{"formula": "trigonal Hf5Tl2B8", "sg": "P-3m1", "xc": "r²SCAN, for its lowest face", "E_surf [J/m²]": 0.14, "electron work function [eV]": 4.16}
{"formula": "Ba5PtAuAl18", "sg": "P4/nmm", "xc": "r²SCAN, for its lowest face", "E_surf [J/m²]": 0.86, "electron work function [eV]": 3.52}
{"formula": "rhombohedral Ba4N2I", "sg": "R-3m", "xc": "r²SCAN+rVV10, for its lowest face", "E_surf [J/m²]": 0.31, "electron work function [eV]": 1.95}
{"formula": "hexagonal W8Ir2PtC7", "sg": "P-6m2", "xc": "r²SCAN, for its lowest face", "E_surf [J/m²]": 1.75, "electron work function [eV]": 5.00}
{"formula": "triclinic Sr9Ru16O48(O2)2", "sg": "P-1", "xc": "r²SCAN, for its lowest face", "E_surf [J/m²]": 0.34, "E_vac − E_VBM for this surface [eV]": 4.82}
{"formula": "zinc silicate phase II", "xc": "r²SCAN+rVV10, for its lowest face", "E_surf [J/m²]": 1.29, "E_vac − E_VBM for this surface [eV]": 7.74}
{"formula": "tetragonal hafnium silicon selenide (HfSiSe)", "sg": "P4/nmm", "xc": "r²SCAN+rVV10, for its lowest face", "E_surf [J/m²]": 0.36, "electron work function [eV]": 4.81}
{"formula": "monoclinic Rb2NaLiSr4I12", "sg": "C2/m", "xc": "r²SCAN+rVV10, for its lowest face", "E_surf [J/m²]": 0.08, "E_vac − E_VBM for this surface [eV]": 7.24}
{"formula": "trigonal CaHf2N3", "sg": "P-3m1", "xc": "r²SCAN, for its lowest face", "E_surf [J/m²]": 1.36, "electron work function [eV]": 1.74}
{"formula": "monoclinic Ba5LaTh25P32", "sg": "P2/m", "xc": "PBEsol, for its lowest face", "E_surf [J/m²]": 0.67}
{"formula": "B1 tantalum carbide", "xc": "r²SCAN, for its lowest face", "E_surf [J/m²]": 1.68, "electron work function [eV]": 3.60, "experiment": "work function 3.93 eV (298 K)"}
{"formula": "α-tantalum hemicarbide", "xc": "r²SCAN, for its lowest face", "E_surf [J/m²]": 2.68, "electron work function [eV]": 4.46}
{"formula": "cubic LiZr3Pd2N", "sg": "Fd-3m", "xc": "r²SCAN, for its lowest face", "E_surf [J/m²]": 1.40, "electron work function [eV]": 3.30}
{"formula": "trigonal Hf10Ga3PbSnC6", "sg": "P3m1", "xc": "PBEsol, for its lowest face", "E_surf [J/m²]": 0.51, "electron work function [eV]": 4.83}
{"formula": "cubic silica (SiO2)", "sg": "Ia-3d", "xc": "r²SCAN, for its lowest face", "E_surf [J/m²]": 0.72, "E_vac − E_VBM for this surface [eV]": 8.55}
{"formula": "Sr3Ag5", "sg": "R-3m", "xc": "r²SCAN+rVV10, for its lowest face", "E_surf [J/m²]": 0.33, "electron work function [eV]": 2.66}